r2SCAN+SOC gives AlB2-type TaB2 (P6/mmm) a N(E) within ~0.4 eV of E_F of 0.321 states/eV per atom.
LDA predicts that zirconium tantalum molybdenum sulfide (ZrTa2MoS8) (Cm) has a N(E) within ~0.4 eV of E_F of 0.535 states/eV per atom.
PBEsol predicts that RuPtCuAl3 intermetallic (Cmmm) ((1,1) superlattice) has a N(E) within ~0.4 eV of E_F of 0.368 states/eV per atom.
LDA predicts that Ti (P6/mmm) has a N(E) within ~0.4 eV of E_F of 1.238 states/eV per atom.
LAK gives ordered CrCoSi0.5Ge0.5 (P-3m1) ((2,2) superlattice) a N(E) within ~0.4 eV of E_F of 0.535 states/eV per atom, a spin polarization P close to the Fermi level of 9.51 % and a maximum local spin moment of 2.756 μ_B.
r2SCAN+rVV10 predicts that La2AgAuIn6 intermetallic (P4mm) ((1,1) superlattice) (remark: doubtful: differences from other cells or methods may come from unequal k-meshes, smearings or other settings) has a N(E) within ~0.4 eV of E_F of 0.327 states/eV per atom.
PBEsol gives ordered PdPbSe0.5S0.5 (P21) ((4,4) superlattice) a N(E) within ~0.4 eV of E_F of 0.310 states/eV per atom.
v2-sregTM gives Ti6MoFe intermetallic (Pm-3) a N(E) within ~0.4 eV of E_F of 1.710 states/eV per atom.
PBEsol predicts that NbMoW6 (Pmmm) (1 + 1 superlattice) has a N(E) within ~0.4 eV of E_F of 0.462 states/eV per atom, a shear modulus (VRH average) of 138.4 GPa, a Hill Young's modulus E_H of 359.6 GPa, a Voigt-Reuss-Hill Poisson ratio ν_VRH of 0.299, a longitudinal sound velocity v_l (polycrystalline) of 5.338 km/s and a transverse elastic wave velocity in the polycrystal of 2.859 km/s.
r2SCAN+rVV10 predicts that SnAg2AsS4 (P1) has a N(E) within ~0.4 eV of E_F of 0.366 states/eV per atom.
r²SCAN gives TiZnMg2 intermetallic (P4/mmm) a N(E) within ~0.4 eV of E_F of 0.747 states/eV per atom.
r²SCAN gives UPt4Sn (F-43m) a N(E) within ~0.4 eV of E_F of 0.949 states/eV per atom, a spin polarization P close to the Fermi level of 60.41 % and a maximum local spin moment of 2.236 μ_B.
vdW-DF3-opt1 gives platinum boride (Pt2B) (P63/mmc) a N(E) within ~0.4 eV of E_F of 0.515 states/eV per atom.
HSE06 predicts that yttrium cobalt silicide (YCo2Si) (Cmcm) has a N(E) within ~0.4 eV of E_F of 0.361 states/eV per atom.
rev-vdW-DF2 predicts that ordered SnBiTe1.5Se1.5 (P-1) ((2,2) superlattice) has a N(E) within ~0.4 eV of E_F of 0.406 states/eV per atom.
rMS-RPBEl predicts that Mo2SiP (P21/c) ((2,2) superlattice) (remark: doubtful: the average over energy may be far from the value at the Fermi level itself, and can even change the other way) has a N(E) within ~0.4 eV of E_F of 0.512 states/eV per atom.
BEEF-vdW predicts that NbPd4 intermetallic (I4/m) has a N(E) within ~0.4 eV of E_F of 0.804 states/eV per atom.
r²SCAN predicts that lutetium scandium copper silicide (LuScCu2Si2) (P-6m2) ((2,2) superlattice) has a N(E) within ~0.4 eV of E_F of 0.364 states/eV per atom.
r²SCAN gives OsMnSn4 (I422) a N(E) within ~0.4 eV of E_F of 0.419 states/eV per atom, a spin polarization P close to the Fermi level of -25.32 % and a maximum local spin moment of 3.223 μ_B.
mBEEF predicts that TlInSn2Bi2 (Pm) (2 + 2 superlattice) has a N(E) within ~0.4 eV of E_F of 0.504 states/eV per atom.
r²SCAN predicts that La2Pt2CuAuZn4 (P-4m2) (1 + 1 superlattice) has a N(E) within ~0.4 eV of E_F of 0.527 states/eV per atom.
WC gives purple plague (Al2Au) a N(E) within ~0.4 eV of E_F of 0.300 states/eV per atom, a shear modulus (VRH average) of 38.49 GPa, a Hill Young's modulus E_H of 103.2 GPa, a stiffness matrix element C11 of 145.2 GPa, a stiffness matrix element C12 of 89.14 GPa and a stiffness matrix element C44 of 47.61 GPa.
LDA gives titanium antimonide (Ti3Sb) (Cmcm) a N(E) within ~0.4 eV of E_F of 1.159 states/eV per atom.
PBEsol gives CoCuAuNi2 intermetallic (P4mm) ((1,1) superlattice) a N(E) within ~0.4 eV of E_F of 1.130 states/eV per atom, a spin polarization P close to the Fermi level of -48.54 % and a maximum local spin moment of 1.791 μ_B.